Simulation summary

Calculations on the reaction SiCl2N(CH3)2* → SiClN(CH3)2* + Cl* on Co/Si-terminated CoSi2(110) with optB88-vdW//rev-vdW-DF2 (remark: not checked against measurements) yield a ΔE of reaction with adsorbates at infinite separation of 0.23 eV.
With r2SCAN+rVV10 + transition-state theory with a kT/h prefactor, we obtain for a Si dangling bond (backed by three O) near the interface of nitrided SiO2 on Si0.75Ge0.25(110) strained to Si (6.1 Å into the amorphous SiO2 from interface 1, total charge 0, reaction: Si• + HF → Si-F + H) (remark: one path at one site in one model; the released atom ends up bonded, not free; the reactants have a lower arrangement; not checked against measurements) a log10 of the ZPE-corrected forward rate constant in s⁻¹ at 125 °C of 4.2 and a log10 of the ZPE-corrected forward rate constant in s⁻¹ at 400 °C of 8.0.
With rev-vdW-DF2//r2SCAN+rVV10, we obtain for the reaction Cl* + SiH3* → SiH3Cl (ligand's removal by a reducing agent's fragment; following SiH3Cl → SiH3* + Cl*; the grafted Si is bonded to one Al of the surface) on bare Al(111) (1.10 nm² cell) (remark: not checked against measurements) a net reaction energy to the desorbed, separated products of 0.75 eV.
With DFT (r2SCAN), we obtain for Cr solute at the bcc Mo Σ5 (001) twist grain boundary (substituting on the most compressed Mo site, one solute atom per 0.99 nm²) (remark: this method missed its lab check) a segregation energy from substitutional solution in bulk molybdenum (negative when the solute is bound) of -0.32 eV.
Calculations on a hydrogen–zinc defect pair (H<sub>i</sub>–Zn<sub>Al</sub>) in wurtzite aluminium nitride (net spin 1 μB at charge +1 and 0 μB at charge 0) with hybrid DFT (HSE06) (remark: from an extrapolated curve; such values missed their lab check) yield an E(q = +1, R<sub>eq</sub> of q = 0) − E(q = +1, R<sub>eq</sub> of q = +1) of 0.47 eV and a S (q = +1, from the q = 0 geometry) of 8.9.
With G0W0@ωB97X-D3(BJ)//ωB97X-D3(BJ), we obtain for gaseous SnCl3(OPh) (name: trichloro(phenoxo)tin) (remark: not checked against measurements) a binding energy of occupied level 20 counted down from the HOMO, degenerate levels counted once of 26.4 eV and a binding energy of occupied level 21 counted down from the HOMO, degenerate levels counted once of 31.3 eV.
Calculations on an O atom (bonded to 1 In and 3 Zn at 2.00 to 2.20 Å) in amorphous indium zinc oxide with an atomic In:Zn ratio of 1:1 (defect-free, quenched sample 5) with DFT (r2SCAN) (remark: such values missed their lab check; a learned potential made the glass) yield an electric quadrupole coupling constant C_Q of the O-17 nucleus of -3.12 MHz and an EFG asymmetry parameter η of 0.51.
Calculations on initially bare Rh(100), after adsorbing 3.5 Br per nm² (1.15 nm² cell) with r2SCAN+rVV10 (remark: its electronic state is in doubt) yield a mean QTAIM (Bader) atomic charge in the starting surface, surface Rh subsequently bonded to 1 added Br of -0.04 e, a mean net atomic charge (Bader) after modification, surface Rh with 1 added Br neighbors of 0.04 e, a mean Rh–Rh back-bond length before modification, for back bonds that stay intact, surface Rh bonded to 1 of the added Br of 2.650 Å and a mean Rh–Rh back-bond length after modification, intact back bonds of surface Rh bonded to 1 added Br of 2.658 Å.